Calculated properties

We ran HISS on Ag substituting for Mg in MgAu2F8 (P21/c) (1 in 4) and found that its calculated gap between filled and empty levels is 3.559 eV, its net spin moment of the cell is 1 μB and its largest spin moment on one atom is 0.735 μB. We ran HSE06+D3(BJ) on a bismuth-on-selenium substitution (BiSe) in trigonal Hf2TiS4Se2 (P-3m1) (1-in-8 replacement) and found that its calculated gap between filled and empty levels is 0.000 eV. When Rh substituting for Zn in Cu2ZnGeTe4 (I-42m) (1 in 5) is calculated with SOGGA, the calculated gap between filled and empty levels is 0.000 eV. We ran hybrid DFT (HSE06) on a neutral Te vacancy (next to 6 Bi) in Ge2Bi2S2Te3 (R3m) (36-atom cell) and found that its calculated gap between filled and empty levels is 0.000 eV, its net spin moment of the cell is 0.000 μB and its largest spin moment on one atom is 0.067 μB. We ran RS-DDH on the neutral hydrogen vacancy (VH) in rhombohedral CsHSe (R3m) (simulation box of 36 atoms) and found that its calculated gap between filled and empty levels is 3.040 eV, its net spin moment of the cell is 1 μB and its largest spin moment on one atom is 0.517 μB. We ran r²SCAN+D3(BJ) on a chlorine-on-sulfur substitution (ClS) (site 2 of 3) in trigonal Hf3Sn2S3Se7 (P3m1) (1-in-9 replacement) and found that its calculated gap between filled and empty levels is 0.000 eV. We ran r²SCAN50 on a neutral Sn vacancy (6-fold site) in MgZnSnO4 (Cm) (28-atom cell) and found that its calculated gap between filled and empty levels is 3.311 eV, its net spin moment of the cell is 4 μB and its largest spin moment on one atom is 0.863 μB. When a tin-on-gallium substitution (SnGa) in monoclinic CuCd2GaS4 (Cm) (1-in-4 replacement) is calculated with hybrid DFT (HSE06) (remark: doubtful: a missing or small moment may come from starting with too little spin, or none), the calculated gap between filled and empty levels is 0.000 eV, the net spin moment of the cell is 0.000 μB and the largest spin moment on one atom is 0.000 μB. We ran vdW-DF2 on a neutral Sb vacancy (site 4 of 4) in In7AlSb8 (Amm2) (32-atom cell) and found that its calculated gap between filled and empty levels is 0.000 eV. We ran DFT (r2SCAN) on neutral interstitial carbon (C_i) in orthorhombic TiPtSi (Pnma) (simulation box of 24 atoms) and found that its calculated gap between filled and empty levels is 0.000 eV. We ran HISS on a neutral tellurium-on-antimony antisite defect (TeSb) in a sheet of SnBiSbTe4 (simulation box of 28 atoms) and found that its calculated gap between filled and empty levels is 0.000 eV. When a hafnium-on-aluminum substitution (HfAl) in tetragonal copper aluminum ditelluride (I-42d) (25% Hf doping) is calculated with HISS, the calculated gap between filled and empty levels is 0.988 eV, the net spin moment of the cell is 1 μB and the largest spin moment on one atom is 0.596 μB. We ran BEEF-vdW on monoclinic TaNbAsP (Cc) and found that its calculated gap between filled and empty levels is 0.000 eV. When F substituting for O (4-fold site) in Ba3Fe2O5Br2 (I213) (1 in 10) is calculated with PBE0 (remark: not the ground state), the calculated gap between filled and empty levels is 2.080 eV, the net spin moment of the cell is 19 μB and the largest spin moment on one atom is 4.093 μB. We ran DFT (r2SCAN) on the neutral lead vacancy (VPb) (site 6 of 6) in monoclinic Pb3SnS3Se (Cm) (simulation box of 48 atoms) and found that its calculated gap between filled and empty levels is 0.000 eV. When a bismuth-on-tin substitution (BiSn) (site 1 of 2) in monoclinic TiSn3S8 (C2/m) (1-in-6 replacement) is calculated with DFT (LDA), the calculated gap between filled and empty levels is 0.000 eV.